Calculated properties

AgCuZnGeTe4(112) slab [I-4, No. 82]; r²SCAN+rVV10; surface energy 0.48 J/m²
YThAs2(10-14) slab [R-3m, No. 166]; r²SCAN+rVV10; surface energy 0.99 J/m²
CaMg2P2(10-11) slab [P-3m1, No. 164]; r2SCAN meta-GGA; surface energy 0.67 J/m²
MnRhZn6(110) slab [Fm-3m, No. 225]; r2SCAN meta-GGA; surface energy 1.32 J/m²
Bi4Te3S3(20-1) slab [Cm, No. 8]; r²SCAN+rVV10; surface energy 0.43 J/m²
BeZnSn2As4(102) slab [I-4, No. 82]; r2SCAN meta-GGA; surface energy 0.78 J/m²
MgNiAl3 [P4/mmm], (105) surface, no spin; r2SCAN meta-GGA; surface energy 1.11 J/m²
SrMg2Au4 [I4/mmm], (110) surface; r2SCAN meta-GGA; surface energy 0.84 J/m²
Sr2SnBi2(150) slab [Cmc21, No. 36]; DFT-LDA; surface energy 0.48 J/m²
Ti2NbSn(331) slab [Fm-3m, No. 225]; r2SCAN meta-GGA; surface energy 1.94 J/m²
Mg2CdS3 [Cmc21], (310) surface; r²SCAN+rVV10; surface energy 0.66 J/m²
Ti2Ni2In(212) slab [P42/mnm, No. 136], NM calculation; r2SCAN meta-GGA; surface energy 1.93 J/m²
Mg6Pd(130) slab [Cmcm, No. 63]; r2SCAN meta-GGA; surface energy 0.91 J/m²
defect chalcopyrite HgGa2Se4 [I-4], (100) surface; r2SCAN meta-GGA; surface energy 0.40 J/m²
MgHg7O8(10-10) slab [P3m1, No. 156]; r2SCAN meta-GGA; surface energy 0.33 J/m²
Ca3TmRh8(10-14) slab [R3m, No. 160]; r2SCAN meta-GGA; surface energy 1.72 J/m²
K2GeF6 [P-3m1], (01-12) surface; r2SCAN meta-GGA; surface energy 0.23 J/m²
D022 VNi3(112) slab, NM calculation; r2SCAN meta-GGA; surface energy 2.55 J/m²
Sc4O5(130) slab [I4/m, No. 87]; r2SCAN meta-GGA; surface energy 1.12 J/m²
Fe4Ge3As [Pm], (10-1) surface; r2SCAN meta-GGA; surface energy 1.36 J/m²
LaS5 [Cmcm], (023) surface; r²SCAN+D4; surface energy 0.03 J/m²
Fe13Rh3(201) slab [P4/mmm, No. 123]; r2SCAN meta-GGA; surface energy 2.55 J/m²
Ti5CN4(10-17) slab [R-3m, No. 166]; r2SCAN meta-GGA; surface energy 1.95 J/m²
MnFe5(100) slab [Amm2, No. 38]; r2SCAN meta-GGA; surface energy 2.09 J/m²